DFT results

Q: What does harmonic transition-state theory on optB88-vdW//rev-vdW-DF2 give for the reaction SiH4* → SiH3* + H* on Si-terminated PtSi(011) (axes b < a < c) precovered with 3.8 CH2CHCH2 per nm² (1.58 nm² cell) (remark: the same calculation in rev-vdW-DF2 missed its lab check on clean surfaces' barriers; the barrier may be too low, as DFT didn't follow the whole path)?
A: The log10(k1/s⁻¹), forward step, T = 200 °C is 3.1, the log10(k1/s⁻¹), forward step, T = 300 °C is 4.3, the log10(k1/s⁻¹), forward step, T = 400 °C is 5.2, the log10 of the site-normalized backward rate constant in s⁻¹ at unit coverages, 300 °C is -0.2 and the log10 of the reactive sticking coefficient at 300 °C, neglecting site blocking by the layer is -6.6.